formula; symmetry; case; functional; remark; result
Hg12Sb; No. 204; -; Meep, on r2SCAN; -; "wire-grid extinction ratio at 248 nm 13.0 dB; wire-grid transmittance at 248 nm 42 %"
CoAl2O4 spinel; -; -; r2SCAN+U with the gap of HSE06, with independent particles; -; "film's extinction coefficient k at 248 nm 0.00; film's refractive index n at 248 nm 1.95"
Mg2IrSn; F-43m; -; r²SCAN; -; formation energy -0.26 eV per atom
Mg4GeSi; R-3m; -; perturbation theory (r2SCAN); -; electronic permittivity, as AMSET was given it 12.8
ullmannite-type PdSbS; P213; -; r2SCAN+rVV10; -; net magnetic moment 0.00 μB per atom
YPtGa; No. 62; wavelength: 633, thickness: 10; r²SCAN; -; "least plasma energy over polarisations 3.40 eV; ratio of the second-greatest to the greatest of the three principal plasma energies 0.98; reflectance at 633 nm 53 %; plasmonic quality −ε1/ε2 at 633 nm 0.17; lightness L* 74; redness a* 3"
MgCdSi2As4; I-4; -; perturbation theory (r2SCAN); -; electronic permittivity, as AMSET was given it 9.9
Er4O4S3; No. 38; -; HSE06; 4f levels left out; theoretical band gap 3.01 eV
Sr2GeS4; No. 11; (11-2) surface plane; r²SCAN; -; surface energy 0.40 J/m²
BaBi2; No. 63; -; r2SCAN+rVV10; -; net magnetic moment 0.00 μB per atom
CaAg2GeS4; P-42m; -; r2SCAN's bands fitted to HSE06's (with spin-orbit coupling); -; band gap of the bands used, in HSE06 with spin-orbit coupling 1.89 eV
KLa5Te8; No. 82; -; Boltzmann equation in the hybrid HSE06; -; "share of the lattice thermal conductivity that is tunnelling between modes in HSE06 at 300 K 15.88 %; ratio of the best direction's lattice thermal conductivity to the worst's at 300 K by the Boltzmann equation in HSE06 1.18; lattice thermal conductivity in its worst direction at 300 K by the Boltzmann equation in HSE06 0.97 W/(m K); mean width of the phonons, as a share of their frequency, in HSE06 at 300 K 1.7 %; mean lattice thermal conductivity at 300 K by the Boltzmann equation in HSE06 1.03 W/(m K)"